Calculated properties

Compound & Space group & System & experiment & Theory & Remark & Electron effective mass m* [m_0] \\
\hline
Ti$_3$Pt$_3$GeSi$_2$ & Imm2 & - & - & HLE17 & doubtful & 0.53 \\
C$_4$H$_4$Cl$_2$HgN$_2$O & P2$_1$/c & - & - & HSE06+D3 & doubtful: two programs disagree under rVV10 & 2.57 \\
calcium selenite (CaSeO$_3$) & P2$_1$/c & -0.75% biaxial strain in the (010) plane & - & DFT (r2SCAN) & - & 1.35 \\
C$_4$H$_8$Cl$_2$N$_8$Zn & P2$_1$/c & at 3 GPa & - & r²SCAN+rVV10 & - & 2.16 \\
HfZrMo$_4$O$_{16}$ & C2 & +0.5% biaxial strain in the (001) plane & - & DFT (PBEsol) & - & 1.62 \\
C$_2$H$_2$N$_2$Se & Pnma & - & - & r²SCAN+rVV10 & - & 1.60 \\
orthophosphoric acid (H$_3$PO$_4$) & Cm & at 4 GPa & - & mTASK & - & 0.53 \\
C10H8Cl2F2N2Pt & P-1 & at 0.5 GPa & - & HISS & - & 2.46 \\
tetragonal perovskite barium metatitanate & - & - & electron mass 6.5 m_e & GLLB-SC & - & 0.80 \\
Tl3WO3F3 & R3 & - & - & TASK & doubtful & 3.68 \\
C14H12F12I2N2 & P-1 & at 4 GPa & - & rVV10 & doubtful: two programs disagree under rVV10 & 6.03 \\
ScGa$_2$AlN$_4$ & I$\bar{4}$ & - & - & r²SCAN-L & - & 0.42 \\